Simulation summary

r2SCAN+rVV10//rev-vdW-DF2 run on the reaction Al(N(CH3)2)(CH3)2* → Al(N(CH3)2)(CH3)* + CH3* on Mo(110) (remark: this method puts whole depositions too far uphill) finished: reaction energy at infinite separation of the adsorbed species = -0.51 eV
r2SCAN+rVV10//rev-vdW-DF2 run on reaction Ru(EtCp)* + O* → Ru* + cyclo[C(CH2CH3)(O)CHCHCHCH]* on Ru(0001) (remark: this method puts whole depositions too far uphill) finished: reaction energy at infinite separation of the adsorbed species = 1.60 eV
optB88-vdW//rev-vdW-DF2 run on surface reaction CCHCHCCHCHCH2CO(ads) + O(ads) → CCHCHCCHCHCHCO(ads) + OH(ads) on Rh(211) (remark: not checked against measurements) finished: reaction energy at infinite separation of the adsorbed species = -0.13 eV
ωB97M-V//r2SCAN+rVV10 run on amorphous SiO2 with 4.1 OH per nm², reaction [C2H3O2]* + RuCp2 → C5H5* + [C2H3O2]Ru(C5H5) (RuCp2 = bis(cyclopentadienyl)ruthenium) at a full inhibitor layer of acetic acid (bound by AcOH + OH* → C2H3O2* + H2O; 3.4 per nm²), 1.45 nm² cell (remark: not checked against measurements; one patch of a glass that a learned potential made; the separated products may be too high; the slab has a lower form) finished: E(separated products) − E(separated reactants) = 2.74 eV
ωB97M-V//r2SCAN+rVV10 with a CCSD(T) cluster correction run on β-Si3N4(0001) substrate with reactive-site densities of 6.0 NH2/nm² and 6.0 NH/nm², reaction N-H* + N-SiH2(NEt2)* → (N)2SiH2* + HNEt2 (later ligand exchange; following N-H* + SiH2(NEt2)2 → N-SiH2(NEt2)* + HNEt2; the grafted Si is bonded to one NH of the surface), 1.50 nm² surface cell (remark: not checked against measurements) finished: reaction energy to the separated products = 0.66 eV, surface reaction energy excluding product desorption = 0.24 eV, product desorption energy = 0.42 eV
rev-vdW-DF2 run on CHCCH(a) → CHC(a) + CH(a) on the iridium (111) surface (remark: not checked against measurements) finished: reaction energy at infinite separation of the adsorbed species = -0.10 eV